Calculated properties

With optB88-vdW//rev-vdW-DF2, we obtain for the reaction TiCpCl2* → TiCl2* + (Cp)* on Si-terminated C49-TiSi2(021) (axes a < c < b) (remark: this method puts whole depositions too far uphill; the surface itself rearranges) a reaction energy with each species adsorbed separately of 1.34 eV.
Calculations on the fcc Rh(111)/O (3.6 atoms/nm²)/fcc Rh(111) interface (bottom layer named first, in-plane close-packed rows parallel, upper lead aligned with lower lead) with LDA + Landauer transport (remark: the same calculation in r2SCAN missed its lab check on sharp joins of pure metals; an idealized interface; its magnetic state is unsure) yield a RA_↑ of 0.361 fΩ m² and a RA of the spin-down channel alone of 0.361 fΩ m².
With r2SCAN+rVV10, we obtain for tricarbonyl(1,3-cyclohexadiene)ruthenium adsorbed on amorphous Al2O3 with 7.2 OH per nm² (1.11 nm² cell) (remark: not checked against measurements; one patch of a glass that a learned potential made; the slab has a lower form) a molecular adsorption energy, E(surface + molecule) − E(surface) − E(molecule) of -0.94 eV.
With HSE06, we obtain for a regular Si atom (as a self-trapping site) near the interface of monoclinic HfO2(001) on amorphous SiO2 (site in the amorphous SiO2 film, 0.6 Å off interface 1, CN = 4 (O)) (remark: one site in one model; the carrier is trapped on other atoms nearby; this method missed its lab check) a CTL (+2/0) relative to the m-HfO2 VBM of 1.14 eV, a (+2/0) charge-state transition energy measured downward from the bottom of the monoclinic HfO2 conduction band of 4.54 eV, an E(+2/0) − EV, with EV of amorphous SiO2 of 1.68 eV and a thermodynamic transition level (+2/0), energy below the conduction band minimum of amorphous SiO2 of 5.79 eV.
Calculations on the intermediate in the aqueous cleavage of the Si-N bond of Si(OH)3-NHSiH3 (a cluster model of silicon nitride) by water (helped by HF) (3 further explicit waters, etchant at 1 mol/L, associative path; at this point: adduct) with ωB97M-V/SMD//B3LYP-D4 yield a WBI of the Si–N bond to the leaving group of 0.42, an intrinsic atomic orbital (IAO) charge on the Si center of 1.86 e and a partial charge on the leaving nitrogen from intrinsic atomic orbital analysis of -0.94 e.
Calculations on an O atom (bonded to 2 In and 2 Zn at 1.98 to 2.38 Å) in amorphous indium-zinc oxide (1:1 In:Zn) (non-defective cell, melt-quench realization 3) with r2SCAN with semicore states (remark: such values missed their lab check; a learned potential made the glass) yield an oxygen-17 quadrupolar coupling C_Q of 1.69 MHz.
Calculations on atomic O adsorbed on bare Nb(110) (coverage 0.81 per nm²) with r2SCAN+rVV10 yield a deformation energy of the substrate of 0.28 eV, an adsorbate-surface interaction energy E_int at the adsorbed geometry of -8.27 eV, a ΔEc,nl on adsorption (nonlocal dispersion term) of -0.08 eV, a ΔZPE_ads of 0.07 eV and a maximum adsorbate vibrational wavenumber (harmonic approximation) of 501 cm^-1.
Calculations on [In(HSO4)(H2O)5]²⁺(aq) (octahedral, singlet, ligand bound by 1 sulfuryl O, protonated at sulfuryl O; ligand, in any protonation state: sulfate) with B3LYP-D4/C-PCM with no outer waters yield a r(O–H) for the most positive H of 0.975 angstrom, a zero-point energy correction of 402.6 kJ/mol and a coordination number of indium of 6.
With rev-vdW-DF2//r2SCAN+rVV10, we obtain for the reaction HfI4* → Hf vacancy + HfI4(g) at a top Hf atom (originally bonded to 4 O and 3 Cl) on Cl-terminated (-111) surface of monoclinic HfO2 with 9.2 Cl atoms per nm² (simulation cell with a 1.31 nm² cross-section parallel to the surface) (remark: not checked against measurements; includes the strain of a crowded layer; may include a rearrangement of the surface) a ΔE_des of the etch product of 1.22 eV.
With r2SCAN molecular dynamics, we obtain for the recoil ejection of Br from the surface of Si(100)(2×1) with H–Si–Si–H dimers after replacement of H by Br to a coverage of 6.8 × 10¹⁴ atoms/cm² (single recoil event of 4.862 eV, outermost Br knocked outward at 0° to the surface normal, 1 Br-Si bond to the substrate, 1.18 nm² supercell at 0 K) a ΔE_pot(t = 16.17 fs) of 0.81 eV, a ΔE_pot(t = 34.9 fs) of 1.82 eV, a ΔE_pot(t = 53.61 fs) of 2.70 eV, a ΔE_pot(t = 81.43 fs) of 3.60 eV and a ΔE_pot(t = 121.18 fs) of 3.83 eV.
Calculations on the bound F–vacancy pair, with the vacancy on the Si site, in RuSi (space group #221) (F neighboring 8 Ru and 6 Si, vacancy creation included, reference states: F2(g) for added F, elemental silicon for removed Si) with r2SCAN+rVV10 on rescaled r2SCAN geometries (remark: not checked against measurements) yield an E_sol (no ZPE) of -0.17 eV and a solution energy E_sol with r²SCAN ZPE of -0.16 eV.
With rev-vdW-DF2, we obtain for the reaction of adsorbed Ti(NH2)Cl to give adsorbed Ti(HCl)(NH) on a slab of TiN(100) terminated by N/Ti (remark: this method missed its lab check) an intrinsic activation energy of the surface step, from the adsorbed reactant of 3.12 eV.
Calculations on gaseous TaCl5(NH3) (name: amminepentachlorotantalum) with r2SCAN-D4//ωB97X-D3(BJ) (remark: not checked against measurements) yield a vertical ionization potential of 9.91 eV, an IE_ad of 9.57 eV, a vertical electron affinity (VEA) of 1.75 eV, an adiabatic electron affinity of 2.04 eV and an E(neutral) − E(anion) at the anion's equilibrium geometry of 2.28 eV.
Calculations on an ordered monolayer of the thiol C12H26S (R-SH → RS* + H*, R = dodecyl, H* on a surface anion) on bare wurtzite ZnO(10-10) (grafting density 2.98 molecules/nm², 1 per simulation cell) with rev-vdW-DF2 (remark: not checked against measurements) yield a ΔE_rxn per molecule (vs uncoated surface + gas, negative if favourable) of -2.82 eV and a ΔE_rxn per unit area (vs uncoated surface + gas, negative if exothermic) of -8.4 eV/nm².
With LAK on r2SCAN geometries, we obtain for an O atom (bonded to 3 In; 3.85 Å from the defect) at interstitial H (charge -1; as H on metal; nearest metals In at 1.9 Å, In at 2.0 Å, In at 2.8 Å, In at 2.8 Å and In at 3.1 Å) in amorphous In2O3 (remark: such values missed their lab check; a learned potential made the glass; usually not the lowest form at this charge; includes a lasting rearrangement of the glass) an oxygen-17 quadrupolar coupling C_Q of 2.22 MHz.
With scalar-relativistic Hartree-Fock, we obtain for a pair of neutral In and Ir atoms in vacuum (lowest state found, E(AB) − E(A) − E(B)) (remark: not checked against measurements) an interaction energy at a separation of 0.4 Å of 8303.1 eV, an interaction energy at a separation of 0.45 Å of 5759.3 eV, an interaction energy at a separation of 0.5 Å of 4124.5 eV, an interaction energy at a separation of 0.6 Å of 2268.8 eV, an interaction energy at a separation of 0.7 Å of 1303.0 eV and an interaction energy at a separation of 0.8 Å of 765.9 eV.
Calculations on the reaction Ru(dmbd)(CO)* → Ru(dmbd)* + CO* on Ru(0001) (dmbd: 2,3-dimethylbutadiene) with optB88-vdW//rev-vdW-DF2 (remark: this method puts whole depositions too far uphill) yield a reaction energy with each species adsorbed separately of -0.13 eV.
With ωB97M-V/SMD//B3LYP-D4 with 12 explicit outer waters, we obtain for the aqueous equilibrium [WO4]²⁻ + C2H5NO2 ⇌ [WO3(C2H4NO2)(OH)]²⁻ (ligand, in any protonation state: glycinate) (remark: not checked against measurements, and ωB97M-V/SMD's mean absolute error on binding constants is 1.8 log units) a base-10 logarithm of the equilibrium constant at 25 °C of -0.2 and a standard Gibbs free energy change for the reaction at 25 °C of 1.4 kJ/mol.
With HSE06, we obtain for Hf0.25Zr0.75O2:Ce (Pca2₁, Ce on 3.12% of cation sites) (0 GPa, Zr24Hf7CeO64 quasirandom supercell, single configuration) (remark: not checked against measurements) an average high-frequency dielectric constant ε∞ of 4.66.
Calculations on Rh/Rh(2 ML)/Ir(111) (single adatom, pseudomorphic film) with RPBE (remark: the same calculation in r2SCAN+rVV10 missed its lab check on metal adatoms; functionals disagree on its spin; the added element's arrangement is assumed) yield an atomic adsorption energy with respect to the isolated atom (negative means binding) of -3.788 eV.
With r2SCAN, we obtain for F-segregated Mo(110)/wz-AlN(000-1) coincidence interface, N-terminated (area per solute 0.84 nm², supercell with 6:5 surface cells, rotation angle 19.5°, in-plane strains in AlN of 1.4% and -0.6%) (remark: this method missed its lab check; an idealized interface, with no sites tried inside the AlN; a lower, rearranged form isn't counted; a lower, rearranged form on a fracture surface isn't counted; includes a transfer of charge that parted faces wouldn't have) a Rice-Wang strengthening energy per solute atom (positive = strengthening, negative = embrittling), solute remaining on the AlN surface of -0.27 eV and a change in ideal work of separation per unit area on solute segregation, solute remaining on the AlN surface of -0.05 J/m2.
Calculations on an In atom (with a share of the trapped electrons; neighbours O at 2.12, 2.18, 2.20 and 2.33 Å; nearest metal In at 2.98 Å; 1.92 Å from the defect) at an O vacancy (charge 0; the missing O was bonded to 4 In; nearest metals In at 1.7 Å, In at 1.9 Å, In at 2.4 Å, In at 2.7 Å and In at 3.6 Å) in a-InGaZnO (In:Ga:Zn = 2:1:1) with r2SCAN ΔSCF (remark: not checked against measurements; a learned potential made the glass) yield an In 3d chemical shift in binding energy, referenced to the average of all In sites in the defect-free film of 0.01 eV.
Calculations on [TiOCl3(H2O)2]- (solvent: water) (geometry: distorted octahedral, multiplicity: 1) with B3LYP-D4/C-PCM with no outer waters yield a minimum bond length r_min(Ti–Cl) of 2.355 angstrom, a maximum bond length r_max(Ti–Cl) of 2.405 angstrom, a bond length R(Ti–O_oxo) of 1.637 angstrom, a shortest Ti–OH2 bond length of 2.228 angstrom and a longest Ti–O(H2O) bond of 2.569 angstrom.
Calculations on aqueous [Ru(C9H6NO)(H2O)4]²⁺ (octahedral, doublet, ligand bound by 1 phenolic O and 1 ring N; ligand, in any protonation state: 8-hydroxyquinolinate) with ωB97M-V/SMD//B3LYP-D4 with no outer waters yield an energy of the highest occupied molecular orbital of -8.271 eV, a lowest virtual orbital energy εL (possibly a diffuse state) of -1.327 eV, a continuum solvation free energy ΔG_solv of -871.5 kJ/mol and a dipole moment about the center of mass of 19.67 D.